DFT results

When V5Cr6Al (Immm) is calculated with DFT-r2SCAN, the volume per atom is 13 Å^3/atom.

When tetragonal K₂BiAlTe₄ (#121) is calculated with r²SCAN+rVV10, the energy spacing of the two uppermost valence bands is 0.69 eV.

We ran r²SCAN+U on La2CuPdO6 (P21/c) and found that its net spin moment is 0.0 μ_B/atom.

When monoclinic Mg₂PdZn₂ (#15) is calculated with DFT-r2SCAN, the optical reflectivity R at 450 nm is 66 %, the optical reflectivity R at 550 nm is 66 %, the optical reflectivity R at 633 nm is 75 % and the optical reflectivity R at 650 nm is 76 %.